* MoSi2-type AlAu2: LDA ΔE_f -0.38 eV per atom; vs measured: AlAu2 (phase not stated): formation enthalpy = -25 kcal/mol (298 K)
* tetragonal IrRhSn4 in P4/mmm, No. 123: MS-B86bl ΔE_f -0.40 eV per atom
* trigonal N4Ta2TiZr in P3m1, No. 156: PET-OMAD-S (machine-learned potential) ΔE_f -1.61 eV per atom
* orthorhombic copper germanium selenide: LDA ΔE_f -0.23 eV per atom; vs measured: formation enthalpy = -173.9 kJ/mol (298 K, EMF)